Relaxed structures from a DFT study of the reaction Si2Cl6* → SiCl2SiCl3* + Cl* on Si-terminated IrSi(011) (axes b < a < c) precovered with 7.6 Cl per nm²

They can include metastable forms and reference structures, such as a clean host or a free molecule. Learned potentials proposed many of the starting structures, and made any amorphous part.

A slab (Cl12Ir48Si48), relaxed in rev-vdW-DF2 with the first 48 atoms held:
108
Lattice="13.176 0 0 -5.5698 11.9409 0 0 0 27.5" pbc="T T F"
Si 6.923 2.416 6
Si -0.296 2.818 6
Si 2.237 5.401 6
Si 8.194 5.803 6
Si -2.449 8.386 6
Si 3.507 8.788 6
Si 6.04 11.371 6
Si -1.179 11.774 6
Ir 0.398 0.6 6.788
Ir 4.62 2.107 6.788
Ir 8.888 3.585 6.788
Ir -0.066 5.092 6.788
Ir 4.201 6.571 6.788
Ir 8.423 8.078 6.788
Ir -0.485 9.556 6.788
Ir 3.737 11.063 6.788
Ir 6.696 0.194 7.05
Ir 10.963 1.672 7.05
Ir 2.009 3.179 7.05
Ir 6.277 4.657 7.05
Ir -2.677 6.164 7.05
Ir 1.59 7.643 7.05
Ir 5.812 9.15 7.05
Ir -3.096 10.628 7.05
Si 2.703 0.961 7.837
Si 8.66 1.364 7.837
Si 11.193 3.947 7.837
Si 3.973 4.349 7.837
Si 6.506 6.932 7.837
Si -0.713 7.334 7.837
Si 1.82 9.917 7.837
Si 7.777 10.319 7.837
Si 12.434 0.724 8.916
Si 5.215 1.126 8.916
Si 7.747 3.709 8.916
Si 0.528 4.111 8.916
Si 3.061 6.694 8.916
Si 9.018 7.096 8.916
Si -1.625 9.68 8.916
Si 4.331 10.082 8.916
Ir 10.131 0.415 9.704
Ir 1.222 1.894 9.704
Ir 5.444 3.401 9.704
Ir 9.712 4.879 9.704
Ir 0.758 6.386 9.704
Ir 5.025 7.864 9.704
Ir -3.929 9.371 9.704
Ir 0.339 10.849 9.704
Ir 3.31 0.002 9.948
Ir 7.517 1.52 9.891
Ir -1.379 2.983 9.903
Ir 6.641 10.461 9.885
Ir 2.851 4.511 9.994
Ir 7.128 5.968 9.977
Ir -1.837 7.481 9.982
Ir 2.431 8.949 9.977
Si 7.32 8.256 10.723
Si 2.601 11.268 10.713
Si -4.554 11.609 10.737
Si 3.496 2.293 10.762
Si 9.487 2.652 10.752
Si -1.176 5.25 10.777
Si 4.857 5.64 10.776
Si 0.153 8.638 10.758
Si 8.632 5.051 11.84
Si 1.383 5.505 11.841
Si -3.291 8.45 11.825
Si 0.112 2.101 11.856
Si 6.086 2.522 11.883
Si 3.926 8.059 11.87
Si -0.723 11.103 11.869
Si 5.243 11.425 11.862
Ir 6.847 0.329 12.546
Ir 10.977 1.812 12.495
Ir 5.94 9.207 12.454
Ir -3.049 10.742 12.545
Ir 2.071 3.283 12.608
Ir 6.326 4.792 12.644
Ir -2.606 6.252 12.598
Ir 1.625 7.778 12.634
Ir 3.28 10.271 12.703
Ir 7.496 11.807 12.746
Ir 4.159 1.352 12.76
Ir 3.682 5.821 12.803
Ir 7.971 7.32 12.817
Ir -0.991 8.83 12.796
Ir 8.438 2.89 12.91
Ir -0.527 4.367 12.862
Si 9.1 0.602 13.403
Si 1.872 0.95 13.619
Si 5.673 7.042 13.648
Si 8.019 9.608 13.643
Si 1.001 10.033 13.599
Si 4.306 3.601 13.673
Si 10.472 3.869 13.745
Si -0.398 6.655 13.698
Cl 0.86 3.621 14.734
Cl 9.32 6.564 14.715
Cl 2.491 6.834 14.73
Cl -2.257 9.774 14.677
Cl 7.187 3.829 14.765
Cl 2.051 0.822 15.678
Cl 4.194 3.611 15.741
Cl 5.63 7.111 15.712
Cl 7.832 9.779 15.694
Cl 1.038 10.226 15.66
Cl 10.547 3.712 15.81
Cl -0.53 6.714 15.763
